DFT results

Task: estimate the r²SCAN+rVV10 result for a 5-layer stack of WSe2 in AbA BcB CaC BcB AbA stacking (stacking listed bottom to top, anions in uppercase).
Answer: lattice const. (fixed to the 1L value) 3.303 Å, potential step ΔV (upper minus lower vacuum) 0.0 mV and vertical 2D polarization (up is positive) 0.000 pC/m

Q: What does optB86b-vdW give for a 4-layer stack of MoS2 in AbA BcB CbC AcA stacking (sites lettered from the bottom, anions in capitals) (remark: not checked against measurements)?
A: The lattice const. (fixed to the 1L value) is 3.161 Å, the interlayer E_bind (per interface) is 25.26 meV Å⁻², the potential step ΔV (upper minus lower vacuum) is 0.0 mV and the vertical 2D polarization (up is positive) is 0.000 pC/m.

Q: What does DFT-LDA give for a parallel WS2 bilayer whose stacking order changes from AbA BcB to AbA CaC as one layer slides over the other (under a normal load of 0.5 GPa, stacking sequence read from the bottom, uppercase = anion) (remark: not checked against measurements)?
A: The lattice const. (fixed to the 1L value) is 3.131 Å, the change in the electrostatic potential discontinuity, top-side minus bottom-side vacuum is 180.0 mV, the out-of-plane 2D switchable polarisation (magnitude of ΔPz/2) is 0.797 pC/m, the potential energy barrier for sliding one layer over the other is 21.31 meV per unit cell, the sliding barrier per area ΔE/A is 2.510 meV Å⁻² and the maximum interfacial shear stress between the sliding layers is 711 MPa.

Q: What does DFT-LDA give for a 5-layer stack of BN in Ab Bc Cb Bc Cb stacking (stacking listed bottom to top, anions in uppercase) (remark: not checked against measurements)?
A: The lattice const. (fixed to the 1L value) is 2.489 Å, the potential step ΔV (upper minus lower vacuum) is 150.1 mV and the vertical 2D polarization (up is positive) is 1.329 pC/m.